amorphous Ta2O5 surface with 4.7 OH nm⁻², etch step *Ta + *OH + HCl(g) → *Ta-Cl + H2O(g) (HCl turning OH into H2O), surface unit cell of 1.27 nm² by ωB97M-V//r2SCAN+rVV10 (remark: not checked against measurements; a barrierless path may exist; a higher saddle may lie on the way; one patch of a glass that a learned potential made; the saddle covers only a later part of the step; the saddle covers only part of the step; the surface is metastable, as it has a lower form) => reverse reaction barrier with the products still adsorbed 0.10 eV
Si3N4(10-10) (β phase, NH2: 4.5 nm⁻², NH: 4.5 nm⁻²), O atom (in C5H7O2, which has no bond to the surface; bonded to C; accepting 3 H bonds from N; one of 2 alike) of reacted acetylacetone (enol) (split into C5H7O2 (with no bond to the surface) and H (on N)), surface concentration Γ = 0.76 nm⁻² by PBEsol ΔSCF on r2SCAN+rVV10 geometries (remark: not checked against measurements; other products may be lower) => core-level shift (CLS) of O 1s with respect to O bound to C in the free acetylacetone molecule -2.35 eV
c-indium oxide, complex formed by a Mg dopant on an In site and a Zr dopant on an In site, lowest-energy structure taken separately for each charge by DD-r2SCAN (remark: not checked against measurements) => lowest eigenvalue of the elastic dipole tensor in charge state 0 (positive for lattice expansion) -6.2 eV, middle principal value of the elastic dipole tensor Pij at q = 0 (positive = expands the crystal) -5.5 eV, elastic dipole tensor, max. principal value (q = 0, > 0 for expansion) -5.0 eV
NH2 adsorbed on the clean GaP(110) surface, molecularly adsorbed at 0.80 per nm² by ωB97M-V//r2SCAN+rVV10 (remark: the same calculation in r2SCAN+rVV10 missed its lab check) => Ead (negative values indicate attraction to the surface) -1.64 eV
Ru_4/m-HfO2(-111) with 2.3 terminal OH/nm² and 2.3 bridging OH/nm², unreacted with the surface by rev-vdW-DF2 (remark: the same calculation in r2SCAN+rVV10 missed its lab check; rests on an intact structure that is metastable against reacting with the surface) => total energy difference, heaped or upright configuration minus flat-lying configuration 0.38 eV
unmodified NiAl (110) surface, ordered monolayer of the sulfonic acid C18H38O3S (R-SO3H → RSO3* + ½ H2, R = octadecyl) by r2SCAN+rVV10 on rev-vdW-DF2 geometries (remark: not checked against measurements; a small difference, which magnifies errors) => reaction energy per additional molecule as coverage goes from 3.46 to 4.33 nm⁻² (negative if favourable) -3.2 eV
gaseous SiCl2(SMe), name: dichloro(methanethiolato)silicon by binary-encounter-Bethe (BEB) theory on G0W0 levels//ωB97X-D3(BJ) (remark: this method missed its lab check) => maximum total electron ionization cross section σ_max 17.0 Å²
the reaction cyclo[C(CH)CHCHCHCH]* → CHCHCHCHCCH* on Ir(100) by optB88-vdW//rev-vdW-DF2 (remark: the same calculation in rev-vdW-DF2 missed its lab check) => activation barrier relative to the adsorbed reactant 0.82 eV
HfZrO4 (HZO) (space group Pc), complex formed by a N dopant on an O site and a Sc dopant on a Hf site, polar orthorhombic phase, Hf and Zr in alternate (001) planes, charge +3, spin 1/2, on the O site with 2 Hf and 1 Zr at a mean 2.11 Å, about C1 symmetry, nucleus: N with 2 O at 1.34 to 1.35 Å, 1 Sc at 2.29 Å and 1 Hf at 2.30 Å, part of the defect and with the most spin by r2SCAN on HSE06 geometries (remark: in a test radical the isotropic part was over 25% off the all-electron value) => isotropic ¹⁴N hfcc 45.3 MHz, ¹⁴N dipolar HFCC A_dip (A∥ = A_iso + 2A_dip) 34.6 MHz
(001)-oriented polar orthorhombic Hf0.5Zr0.5O2 (space group Pca2_1) between short-circuited (111)-oriented rhodium electrodes, monodomain ordered-alloy ferroelectric 8 cation layers thick, fcc Rh constrained to its in-plane lattice, abrupt interfaces, polarization with respect to Fm-3m fluorite by LDA on r2SCAN+rVV10 geometries (remark: not checked against measurements; the electrode is strained by up to 5.4%) => internal electric field along the film normal (positive along the polarization) 3.0 MV/cm
cyclo[C(CF3)CHC(CF3)OSiHO]* → cyclo[C(CF3)CHC(CF3)OSiO]* + H* on Cu(111) by rev-vdW-DF2 (remark: this method missed its lab check) => activation barrier relative to the adsorbed reactant 0.52 eV
cubic yttrium oxide (space group Ia-3), complex formed by a vacancy on the O sublattice and a vacancy on the Y sublattice, charge -2, spin 1/2, on the Y site with 6 O at a mean 2.28 Å, about C1 symmetry, nucleus: O with 4 Y at 2.22 to 2.34 Å, 4.29 Å from the atom with the most spin by r2SCAN on HSE06 geometries (remark: the sign means little, as η is near 1) => ¹⁷O nuclear quadrupole coupling e²Qq/h 0.85 MHz